* Sr4Nb2O9 (P63/m), (10-10) surface, ending in 2 Sr (out of Sr2Nb2) over 2 O, O, O, 2 Nb (out of Sr2Nb2) and 2 O, from the bulk band edges: HSE06 ionization potential 4.9 eV
* SbAs₃Te₆ (P2₁/m), (10-3) slab, terminated by half a layer of Te over Te, Te and As, from the bulk band edges: HSE06 ionization potential 4.8 eV
* ZrHg₃S₂Cl₆ (P2₁/c), (11-1) slab, terminated by Hg over Cl, from the bulk band edges: r2SCAN+rVV10 ionization potential 7.5 eV
* Al₂Ba₃P₄ (Pnma), (011) slab, terminated by Ba over AlP, from the bulk band edges: HSE06 ionization potential 4.0 eV